{"formula": "FeSi-type OsSi", "sg": "P213", "case": "temperature: 300, mass of: Os, mass: 101.0", "xc": "Boltzmann equation in r2SCAN, with Os's mass set to 101", "coherence fraction κC/(κP + κC) at 300 K from r2SCAN BTE calculations with one element's mass modified [%]": 1.00, "Γ_4ph/Γ_total of heat-carrying phonons at 300 K (r2SCAN, BTE, mass of one element changed) [%]": 5.0, "mean free path above which phonons carry half of the heat at 300 K (Boltzmann transport equation, r²SCAN, altered mass for one element) [nm]": 49.9, "lattice thermal conductivity along the a axis at 300 K from the Boltzmann transport equation in r2SCAN with the atomic mass of one element changed [W/m-K]": 18.81, "r2SCAN lattice thermal conductivity κ_lat in the b direction at 300 K from the Boltzmann transport equation with one element's mass altered [W/m-K]": 18.81, "c-axis lattice thermal conductivity at 300 K from the Boltzmann transport equation in r2SCAN with the atomic mass of one element altered [W/m-K]": 18.81}
{"formula": "NaTmO2", "sg": "R-3m", "case": "temperature: 300, mass of: Na, mass: 4.0", "xc": "Boltzmann equation in r2SCAN, with Na's mass set to 4", "coherence fraction κC/(κP + κC) at 300 K from r2SCAN BTE calculations with one element's mass modified [%]": 1.19, "Γ_4ph/Γ_total of heat-carrying phonons at 300 K (r2SCAN, BTE, mass of one element changed) [%]": 7.5, "mean free path above which phonons carry half of the heat at 300 K (Boltzmann transport equation, r²SCAN, altered mass for one element) [nm]": 50.0, "lattice thermal conductivity along the a axis at 300 K from the Boltzmann transport equation in r2SCAN with the atomic mass of one element changed [W/m-K]": 22.76, "r2SCAN lattice thermal conductivity κ_lat in the b direction at 300 K from the Boltzmann transport equation with one element's mass altered [W/m-K]": 22.76, "c-axis lattice thermal conductivity at 300 K from the Boltzmann transport equation in r2SCAN with the atomic mass of one element altered [W/m-K]": 5.05}
{"formula": "tetragonal Ni₂HfCaSb₂", "sg": "I4̄2d, no. 122", "case": "temperature: 300, mass of: Ca, mass: 178.5", "xc": "Boltzmann equation in r2SCAN, with Ca's mass set to 178.5", "coherence fraction κC/(κP + κC) at 300 K from r2SCAN BTE calculations with one element's mass modified [%]": 3.55, "Γ_4ph/Γ_total of heat-carrying phonons at 300 K (r2SCAN, BTE, mass of one element changed) [%]": 3.8, "mean free path above which phonons carry half of the heat at 300 K (Boltzmann transport equation, r²SCAN, altered mass for one element) [nm]": 45.7, "lattice thermal conductivity along the a axis at 300 K from the Boltzmann transport equation in r2SCAN with the atomic mass of one element changed [W/m-K]": 5.56, "r2SCAN lattice thermal conductivity κ_lat in the b direction at 300 K from the Boltzmann transport equation with one element's mass altered [W/m-K]": 5.56, "c-axis lattice thermal conductivity at 300 K from the Boltzmann transport equation in r2SCAN with the atomic mass of one element altered [W/m-K]": 4.80}
{"formula": "zinc-blende MgSe", "sg": "F-43m", "case": "temperature: 300, grain: 20, mass of: Se, mass: 32.1", "xc": "Boltzmann equation in r2SCAN, with Se's mass set to 32.1", "coherence fraction κC/(κP + κC) at 300 K from r2SCAN BTE calculations with one element's mass modified [%]": 0.76, "Γ_4ph/Γ_total of heat-carrying phonons at 300 K (r2SCAN, BTE, mass of one element changed) [%]": 12.8, "mean free path above which phonons carry half of the heat at 300 K (Boltzmann transport equation, r²SCAN, altered mass for one element) [nm]": 69.1, "lattice thermal conductivity along the a axis at 300 K from the Boltzmann transport equation in r2SCAN with the atomic mass of one element changed [W/m-K]": 30.88, "r2SCAN lattice thermal conductivity κ_lat in the b direction at 300 K from the Boltzmann transport equation with one element's mass altered [W/m-K]": 30.88, "c-axis lattice thermal conductivity at 300 K from the Boltzmann transport equation in r2SCAN with the atomic mass of one element altered [W/m-K]": 30.88}